First-principles data

formula; space group; system; method; result; observed
CoPt2Ni9; Cmmm; -; PBE; "density 11.47 g/cm^3; mean nearest-neighbor separation 2.500 Å; a 5.120 Å; length of lattice vector b 15.35 Å; c-axis lattice parameter 3.601 Å; avg. NN distance at the Co site (12 neighbors) 2.510 Å"; -
fcc scandium dihydride; -; -; PBE; "density 2.860 g/cm^3; mean nearest-neighbor separation 2.069 Å; a 4.778 Å; avg. NN distance at the Sc site (8 neighbors) 2.069 Å"; density = 2.851 g/cm³ (X-ray), a = 4.785 Å (cubic)
zinc-blende BP; F-43m; -; PBE; "density 2.954 g/cm^3; mean nearest-neighbor separation 1.969 Å; a 4.546 Å; avg. NN distance at the B site (4 neighbors) 1.969 Å"; density = 2.9 g/cm³, a = 4.538 Å (zincblende, 298 K)
Ta3Zn; Pmm2; -; PBEsol; "density 14.84 g/cm^3; mean nearest-neighbor separation 2.797 Å; a 2.797 Å; length of lattice vector b 4.764 Å; c-axis lattice parameter 5.107 Å; avg. NN distance at the Ta site (12 neighbors) 2.890 Å"; -
FeCo3Te8; R-3; -; PBE; "density 8.337 g/cm^3; mean nearest-neighbor separation 2.584 Å; a 8.897 Å; c-axis lattice parameter 10.92 Å; avg. NN distance at the Te site (4 neighbors) 2.677 Å"; -
Rb2AuCuO2; C2/m; -; PBEsol; "density 5.101 g/cm^3; mean nearest-neighbor separation 2.188 Å; a 10.37 Å; length of lattice vector b 5.494 Å; c-axis lattice parameter 5.307 Å; conventional-cell β 93.28 deg"; -
Sr2RuZrO6; I4/m; -; PBEsol; "density 6.002 g/cm^3; mean nearest-neighbor separation 2.111 Å; a 5.636 Å; c-axis lattice parameter 8.075 Å; avg. NN distance at the Zr site (6 neighbors) 2.065 Å"; -
Ca2FeNiO6; P4/mmm; -; PBEsol; "density 4.729 g/cm^3; mean nearest-neighbor separation 1.988 Å; a 3.726 Å; c-axis lattice parameter 7.351 Å; avg. NN distance at the Fe site (6 neighbors) 1.850 Å"; -
VGeSi; P4mm; -; PBEsol; "density 6.271 g/cm^3; mean nearest-neighbor separation 2.572 Å; a 3.173 Å; c-axis lattice parameter 15.96 Å; avg. NN distance at the V site (10 neighbors) 2.611 Å"; -
ordered Nb0.5Ta0.5; P4/mmm; -; PBE; "density 12.28 g/cm^3; mean nearest-neighbor separation 2.764 Å; a 2.764 Å; c-axis lattice parameter 4.847 Å; avg. NN distance at the Nb site (12 neighbors) 2.997 Å"; -
L12 NbCo3; Pm-3m; -; PBEsol; "density 9.735 g/cm^3; mean nearest-neighbor separation 2.534 Å; a 3.583 Å; avg. NN distance at the Nb site (12 neighbors) 2.534 Å"; -
ordered Sn0.75Si0.25C; P-43m; -1.6% biaxial strain in the (001) plane; LDA; "density 6.519 g/cm^3; mean nearest-neighbor separation 1.991 Å; distance from tin to the closest atom in its first coordination shell 2.137 Å; maximum distance from Sn to its first-shell neighbors 2.141 Å; out-of-plane strain ε⊥ for the (001) orientation 1.417 %"; -